orthorhombic LaPdO3 (Pnma, No. 62) | r²SCAN+rVV10 | enthalpy of formation -2.21 eV per atom
CaAgAsO4 (Cmcm) | r2SCAN | enthalpy of formation -1.84 eV per atom
CaBi2Se4 (R-3m) | r²SCAN+rVV10 | calculated energy band gap 1.07 eV
monoclinic Na2SnTeO6 (P21/c, No. 14) | HSE06 | calculated min. direct gap 3.05 eV
orthorhombic TiSn7O16 (Immm, No. 71) | r2SCAN | density 6.61 g/cc | formation energy ΔE_cp relative to the most competing phases 15 meV atom⁻¹ | E_coh per atom 5.08 eV per atom
Zn2Si2SbP3 (C2) | HSE06 with spin-orbit coupling | minimum direct gap minus fundamental gap from HSE06 with spin-orbit coupling 0.00 eV | HSE06 band gap reduction due to spin-orbit coupling 0.05 eV
orthorhombic Mn11Si8(100) (Pnma, No. 62) | r2SCAN | work function φ 4.75 eV
wurtsalt ZnZrN2 (P3m1) | r²SCAN+rVV10 | density 6.27 g/cc | formation energy ΔE_cp relative to the most competing phases -53 meV atom⁻¹ | E_coh per atom 5.48 eV per atom
triclinic Cu23Ag17 (P1, No. 1) | r2SCAN | magnetic moment per atom 0.00 μB/atom
Tm3Pd8Sb4 (Fm-3m) | PBEsol | enthalpy of formation -0.85 eV per atom
orthorhombic AgGe2Te3 (Immm, No. 71), neutral Te vacancy defect (Vac_Te), Te-rich limit | r²SCAN+rVV10 | energy of formation 1.28 eV
orthorhombic In12V3WO28 (Imm2, No. 44) | r2SCAN | shear modulus G 68 GPa | tensile modulus 179 GPa